Calculated properties

According to rev-vdW-DF2, the band of the bend of OH bonded to Si (mixed with the Si-O stretch of OH bonded to Si; the higher in wavenumber of 2 such; one mode per cell) at the reacting site after the step O-H* + HfCl4 → O-HfCl3* + HCl on α-cristobalite SiO₂(101) with a single-silanol density of 4.9 nm⁻² (1.6 nm² surface cell) (remark: not checked against measurements; the product may have lower forms) has an absolute IR intensity A per cell (E-field perpendicular to the surface) of 48 km/mol.